| Compound | Case | Functional | Remark | Initial-state Si 2p binding energy shift due to the defect, for a single atom 3.0 Å from the defect centre [eV] | Defect-induced ΔEB(Si 2p) (initial state, averaged over 2 atoms 3.1 Å from the defect center) [eV] | Initial-state Si 2p binding energy shift due to the defect, for a single atom 3.4 Å from the defect centre [eV] | Initial-state O 1s binding energy shift due to the defect, for a single atom 3.5 Å from the defect centre [eV] | Initial-state Si 2p binding energy shift due to the defect, for a single atom 3.5 Å from the defect centre [eV] | Defect-induced ΔEB(Si 2p) (initial state, one atom 3.8 Å from the defect center, lower of 2 distinct values there) [eV] |
|---|---|---|---|---|---|---|---|---|---|
| (001)Si/SiO2 structure (model no. 2) | interstitial H (charge 0; spin moment 1 μB; 0.1 Å into the Si from the interface; nearest its centre are H at 0.0 Å, Si at 1.5 Å and Si at 2.3 Å) in a stack | PBEsol on HSE06 geometries | atoms' shifts narrowly missed their lab check; one small model of the interface | -0.02 | -0.01 | 0.02 | 0.09 | -0.20 | 0.02 |